Calculated properties

fluorite-type SiO2; rigid-ion Morse (force field); ΔE relative to C2221 1144 meV per atom